r2SCAN gives an O atom (bonded to 3 In; 3.28 Å from the defect) at an O vacancy holding one H (charge -1; as H on metal; the missing O was bonded to 1 In, 1 Ga and 1 Zn; nearest metals Ga at 1.6 Å, In at 1.9 Å, Zn at 1.9 Å, Ga at 3.2 Å and In at 3.5 Å) in InGaZnO4 (amorphous, quench rate = 3 K/ps) (remark: not checked against measurements; a learned potential made the glass; metals trap two of the electrons, and in HSE06 such forms are almost never as stable as charge +1; includes a lasting rearrangement of the glass; without the cell's charged background, about 0.2 eV higher per unit of positive charge; with the core hole its sign may differ) an O 1s binding energy shift without final-state effects, relative to the O average in the defect-free film of -0.22 eV and an O 1s binding energy shift without final-state effects, relative to the same atom in the absence of the defect of 0.07 eV.

PBEsol on HSE06 geometries gives a silver atom occupying an indium lattice site (Ag_In) in bixbyite diindium trioxide (charge -1, spin 1/2, on the In site with 6 O at a mean 2.19 Å, about C2 symmetry, nucleus: In with 6 O at 2.13 to 2.25 Å, 3.43 Å from the atom with the most spin, mean of 2 alike) (remark: the isotropic part lacks core polarization) an isotropic hyperfine coupling constant a_iso for ¹¹⁵In of -19.3 MHz and a ¹¹⁵In anisotropic HF coupling A_aniso (A∥ = A_iso + 2A_aniso) of 0.30 MHz.